Within PBEsol, L12 VCo<sub>3</sub> (311) (6.3 Å film) (remark: doubtful) is found to have an E<sub>vac</sub> − E<sub>F</sub> of 4.53 eV.

Within HISS+SOC, a film, in (010) orientation, of CaInBr<sub>3</sub> (about 14 Å thick) is found to have a calculated E<sub>gap</sub> of 3.52 eV.